First-principles data

formula & symmetry & case & theory & remark & result \\
\hline
RuRh$_2$NiAl$_4$ & P4mm & neutral Al vacancy (next to 6 Al, 4 Rh and 4 Ru), 32-atom cell, μ$_i$ = μ$_i$(pure element) & r²SCAN+SOC & doubtful & formation energy 4.03 eV \\
TaPt2 & I4/mmm & (110) surface, 9.5 Å film & HSE03+SOC & - & calculated band gap 0.00 eV \\